r2SCAN, with independent particles predicts that SrHf3C2N2 (R-3m) has a film's extinction coefficient k at 193 nm of 1.35 and a film's refractive index n at 193 nm of 2.39. r2SCAN with the gap of HSE06, with independent particles predicts that pyrite-type NiS₂ has a film's extinction coefficient k at 193 nm of 1.15 and a film's refractive index n at 193 nm of 2.38. r2SCAN with the gap of HSE06, with independent particles predicts that ordered CaDyTiTa₀.₅Nb₀.₅O₄N₂ (P1, No. 1) has a film's extinction coefficient k at 193 nm of 1.16 and a film's refractive index n at 193 nm of 2.27. r2SCAN with the gap of HSE06, with independent particles predicts that AlNbO₄ (I4₁md, No. 109) has a film's extinction coefficient k at 193 nm of 1.48 and a film's refractive index n at 193 nm of 2.24.